compound, space group, method, elastic constant (C11) [GPa], elastic constant (C12) [GPa], elastic constant (C13) [GPa], elastic constant (C33) [GPa], elastic constant (C44) [GPa], elastic constant (C66) [GPa]
Ti3Si2, "P4/mbm, No. 127", r2SCAN meta-GGA, 331, 63.6, 98.9, 209, 133, 111